We ran harmonic transition-state theory on optB88-vdW//rev-vdW-DF2 on the reaction SiN* → N* + Si* on Ir(211) (remark: the same calculation in rev-vdW-DF2 missed its lab check on barriers) and found that its log10(k1/s⁻¹), forward step, T = 200 °C is 5.3, its log10(k1/s⁻¹), forward step, T = 300 °C is 6.7, its log10(k1/s⁻¹), forward step, T = 400 °C is 7.7 and its log10 of the reverse rate constant in s⁻¹ at 300 °C, per site at unit coverages is 1.5.
We ran harmonic transition-state theory on r2SCAN+rVV10//rev-vdW-DF2 on SiF3* → SiF2* + F* on the Si-terminated C54-TiSi2(111) surface (remark: the same calculation in rev-vdW-DF2 missed its lab check on barriers) and found that its log10(k1/s⁻¹), forward step, T = 200 °C is 7.1, its log10(k1/s⁻¹), forward step, T = 300 °C is 8.0, its log10(k1/s⁻¹), forward step, T = 400 °C is 8.7 and its log10 of the reverse rate constant in s⁻¹ at 300 °C, per site at unit coverages is 12.6.
When bond scission in CCCC* to give CCC* and C* on a δ-Ni2Si(100) slab terminated by Ni atoms (bulk cell with b < a < c) is calculated with harmonic transition-state theory on RPBE//rev-vdW-DF2, the log10(k1/s⁻¹), forward step, T = 200 °C is -8.5, the log10(k1/s⁻¹), forward step, T = 300 °C is -4.8, the log10(k1/s⁻¹), forward step, T = 400 °C is -2.2 and the log10 of the reverse rate constant in s⁻¹ at 300 °C, per site at unit coverages is 3.4.
We ran harmonic transition-state theory on rev-vdW-DF2 on the reaction Cu(hfac)(cod)* + H* → Cu(cod)* + Hhfac* on Cu(111) (Hhfac: hexafluoroacetylacetone (enol), cod: 1,5-cyclooctadiene, hfac: hexafluoroacetylacetonate) (remark: this method missed its lab check on barriers; DFT didn't follow the whole path) and found that its lg(kf/s⁻¹) at 200 °C, site-normalised, unit coverages is 8.1, its lg(kf/s⁻¹) at 300 °C, site-normalised, unit coverages is 9.1 and its lg(kf/s⁻¹) at 400 °C, site-normalised, unit coverages is 9.9.
We ran harmonic transition-state theory on optB88-vdW//rev-vdW-DF2 on *CH3CHO → *CH3CO + *H over Ru(0001) (remark: the same calculation in rev-vdW-DF2 missed its lab check on barriers) and found that its log10(k1/s⁻¹), forward step, T = 200 °C is 12.8, its log10(k1/s⁻¹), forward step, T = 300 °C is 12.9, its log10(k1/s⁻¹), forward step, T = 400 °C is 13.0, its log10 of the reverse rate constant in s⁻¹ at 300 °C, per site at unit coverages is 6.4 and its log10 of the reactive sticking probability at 300 °C is 0.0.
When the surface reaction Mo(cyclo[CCHCHCHCH])_ads → Mo_ads + cyclo[CCHCHCHCH]_ads on Mo(111) is calculated with harmonic transition-state theory on r2SCAN+rVV10//rev-vdW-DF2 (remark: the same calculation in rev-vdW-DF2 missed its lab check on barriers; the saddle has no imaginary mode on a rigid slab), the log10(k1/s⁻¹), forward step, T = 200 °C is 4.1, the log10(k1/s⁻¹), forward step, T = 300 °C is 5.6, the log10(k1/s⁻¹), forward step, T = 400 °C is 6.7 and the log10 of the reverse rate constant in s⁻¹ at 300 °C, per site at unit coverages is 8.0.
When the surface reaction Al(CH3)3(ads) + RhF6(ads) → Al(CH3)3F(ads) + RhF5(ads) on Rh(111) is calculated with harmonic transition-state theory on optB88-vdW//rev-vdW-DF2 (remark: the same calculation in rev-vdW-DF2 missed its lab check on barriers; a lower minimum lies just before the saddle; only an estimate, as no saddle converged; further bonds break past the saddle), the lg(kf/s⁻¹) at 200 °C, site-normalised, unit coverages is 13.0, the lg(kf/s⁻¹) at 300 °C, site-normalised, unit coverages is 13.1 and the lg(kf/s⁻¹) at 400 °C, site-normalised, unit coverages is 13.1.
When CHNH2* dissociation into NH2* and CH* on the Al/Ir-terminated IrAl(110) surface is calculated with harmonic transition-state theory on rev-vdW-DF2 (remark: this method missed its lab check on barriers), the log10(k1/s⁻¹), forward step, T = 200 °C is 2.0, the log10(k1/s⁻¹), forward step, T = 300 °C is 3.9, the log10(k1/s⁻¹), forward step, T = 400 °C is 5.3 and the log10 of the reverse rate constant in s⁻¹ at 300 °C, per site at unit coverages is 5.9.
When the splitting of surface-bound CHNH into surface-bound CNH and one hydrogen adatom on the molybdenum/silicon-terminated (110) face of tetragonal MoSi2 is calculated with harmonic transition-state theory on optB88-vdW//rev-vdW-DF2 (remark: the same calculation in rev-vdW-DF2 missed its lab check on barriers; a much lower path may exist), the log10(k1/s⁻¹), forward step, T = 200 °C is 0.0, the log10(k1/s⁻¹), forward step, T = 300 °C is 2.8, the log10(k1/s⁻¹), forward step, T = 400 °C is 4.7 and the log10 of the reverse rate constant in s⁻¹ at 300 °C, per site at unit coverages is 8.4.
When the reaction WCl* + H* → W* + HCl* on W(110) is calculated with harmonic transition-state theory on RPBE//rev-vdW-DF2 (remark: only an estimate, as no saddle converged), the lg(kf/s⁻¹) at 200 °C, site-normalised, unit coverages is -14.6, the lg(kf/s⁻¹) at 300 °C, site-normalised, unit coverages is -9.7, the lg(kf/s⁻¹) at 400 °C, site-normalised, unit coverages is -6.3 and the log10 of the reverse rate constant in s⁻¹ at 300 °C, per site at unit coverages is 11.1.
When the reaction Ti(C6H6)* → Ti* + C6H6* on Al-terminated γ-TiAl(110) is calculated with harmonic transition-state theory on rev-vdW-DF2 (remark: this method missed its lab check on barriers), the log10(k1/s⁻¹), forward step, T = 200 °C is -11.6, the log10(k1/s⁻¹), forward step, T = 300 °C is -7.1, the log10(k1/s⁻¹), forward step, T = 400 °C is -4.0 and the log10 of the reverse rate constant in s⁻¹ at 300 °C, per site at unit coverages is 8.8.
When the surface reaction SiH2N(C(CH3)(NCH3))(CH3)(ads) → SiHN(C(CH3)(NCH3))(CH3)(ads) + H(ads) on NiSi2(111) with Si termination is calculated with harmonic transition-state theory on r2SCAN+rVV10//rev-vdW-DF2 (remark: the same calculation in rev-vdW-DF2 missed its lab check on barriers), the log10(k1/s⁻¹), forward step, T = 200 °C is 7.4, the log10(k1/s⁻¹), forward step, T = 300 °C is 8.3, the log10(k1/s⁻¹), forward step, T = 400 °C is 9.0 and the log10 of the reverse rate constant in s⁻¹ at 300 °C, per site at unit coverages is 7.2.
We ran harmonic transition-state theory on RPBE//rev-vdW-DF2 on CHNH_ads → CNH_ads + H_ads on silicon-terminated CoSi2(111) (remark: the barrier may be too low, as DFT didn't follow the whole path) and found that its log10(k1/s⁻¹), forward step, T = 200 °C is 1.8, its log10(k1/s⁻¹), forward step, T = 300 °C is 3.9, its log10(k1/s⁻¹), forward step, T = 400 °C is 5.3 and its log10 of the reverse rate constant in s⁻¹ at 300 °C, per site at unit coverages is 3.0.
When the surface step AlH2(N(CH3)2)* → AlH2* + N(CH3)2* on the Al/Ni-terminated NiAl(110) surface is calculated with harmonic transition-state theory on optB88-vdW//rev-vdW-DF2 (remark: the same calculation in rev-vdW-DF2 missed its lab check on barriers), the log10(k1/s⁻¹), forward step, T = 200 °C is 1.5, the log10(k1/s⁻¹), forward step, T = 300 °C is 3.5, the log10(k1/s⁻¹), forward step, T = 400 °C is 4.8, the log10 of the reverse rate constant in s⁻¹ at 300 °C, per site at unit coverages is 10.1 and the log10 of the reactive sticking probability at 300 °C is 0.0.
When CH2CCHC(ads) → CH2CCC(ads) + H(ads) on CoSi(100) with mixed Co/Si termination is calculated with harmonic transition-state theory on optB88-vdW//rev-vdW-DF2 (remark: the same calculation in rev-vdW-DF2 missed its lab check on barriers), the log10(k1/s⁻¹), forward step, T = 200 °C is 1.3, the log10(k1/s⁻¹), forward step, T = 300 °C is 3.4, the log10(k1/s⁻¹), forward step, T = 400 °C is 4.9 and the log10 of the reverse rate constant in s⁻¹ at 300 °C, per site at unit coverages is 8.5.
We ran harmonic transition-state theory on r2SCAN+rVV10//rev-vdW-DF2 on the elementary step NH* + O* → OH* + N* on CoAl(110) with mixed Al/Co termination (remark: the same calculation in rev-vdW-DF2 missed its lab check on barriers; the slab's lower magnetic state isn't used) and found that its lg(kf/s⁻¹) at 200 °C, site-normalised, unit coverages is -2.1, its lg(kf/s⁻¹) at 300 °C, site-normalised, unit coverages is 0.6, its lg(kf/s⁻¹) at 400 °C, site-normalised, unit coverages is 2.5 and its log10 of the reverse rate constant in s⁻¹ at 300 °C, per site at unit coverages is 3.0.
We ran harmonic transition-state theory on r2SCAN+rVV10//rev-vdW-DF2 on the reaction Mo((CH3)3CN)2(N(CH3)2)* → Mo((CH3)3CN)(N(CH3)2)* + (CH3)3CN* on Si-terminated Mo3Si(110) (remark: the same calculation in rev-vdW-DF2 missed its lab check on barriers) and found that its log10(k1/s⁻¹), forward step, T = 200 °C is 2.6, its log10(k1/s⁻¹), forward step, T = 300 °C is 4.3, its log10(k1/s⁻¹), forward step, T = 400 °C is 5.5 and its log10 of the reverse rate constant in s⁻¹ at 300 °C, per site at unit coverages is -0.8.
When the reaction Al(C2H5)Cl* → AlCl* + C2H5* on Al-terminated Al3Ti(110) is calculated with harmonic transition-state theory on r2SCAN+rVV10//rev-vdW-DF2 (remark: the same calculation in rev-vdW-DF2 missed its lab check on barriers), the log10(k1/s⁻¹), forward step, T = 200 °C is 8.2, the log10(k1/s⁻¹), forward step, T = 300 °C is 8.9, the log10(k1/s⁻¹), forward step, T = 400 °C is 9.4 and the log10 of the reverse rate constant in s⁻¹ at 300 °C, per site at unit coverages is 12.8.
When MoH2_ads → MoH_ads + H_ads on silicon-terminated Mo5Si3(110) is calculated with harmonic transition-state theory on RPBE//rev-vdW-DF2, the log10(k1/s⁻¹), forward step, T = 200 °C is 13.0, the log10(k1/s⁻¹), forward step, T = 300 °C is 13.1, the log10(k1/s⁻¹), forward step, T = 400 °C is 13.1 and the log10 of the reverse rate constant in s⁻¹ at 300 °C, per site at unit coverages is 12.5.
When the surface reaction Al(N(CH3)2)2Br(ads) → Al(N(CH3)2)Br(ads) + N(CH3)2(ads) on Al3Ta(110) with Al termination is calculated with harmonic transition-state theory on RPBE//rev-vdW-DF2, the log10(k1/s⁻¹), forward step, T = 200 °C is 3.4, the log10(k1/s⁻¹), forward step, T = 300 °C is 5.1, the log10(k1/s⁻¹), forward step, T = 400 °C is 6.3, the log10 of the reverse rate constant in s⁻¹ at 300 °C, per site at unit coverages is 5.4 and the log10 of the reactive sticking probability at 300 °C is -1.8.
We ran harmonic transition-state theory on rev-vdW-DF2 on *CH3NH → *CH2NH + *H over Co(0001) (remark: this method missed its lab check on barriers) and found that its log10(k1/s⁻¹), forward step, T = 200 °C is 7.0, its log10(k1/s⁻¹), forward step, T = 300 °C is 8.0, its log10(k1/s⁻¹), forward step, T = 400 °C is 8.7 and its log10 of the reverse rate constant in s⁻¹ at 300 °C, per site at unit coverages is 6.2.
When *CH3N(C)CH2CH(CH3)O → *CH3N(C)CH2CH(CH2)O + *H over Ni(111) is calculated with harmonic transition-state theory on rev-vdW-DF2 (remark: this method missed its lab check on barriers), the log10(k1/s⁻¹), forward step, T = 200 °C is 1.3, the log10(k1/s⁻¹), forward step, T = 300 °C is 3.3, the log10(k1/s⁻¹), forward step, T = 400 °C is 4.7 and the log10 of the reverse rate constant in s⁻¹ at 300 °C, per site at unit coverages is 7.5.